Within vdW-DF3-opt1, orthorhombic Cu1 Ta2 in No. 69 is found to have a density of states within about 0.2 eV of the Fermi level of 0.704 states/eV per atom and a mean Fermi velocity of 4.754 10⁵ m/s. Within HSE12s, orthorhombic C1 Nb1 W2 in No. 63 is found to have a density of states within about 0.2 eV of the Fermi level of 0.469 states/eV per atom.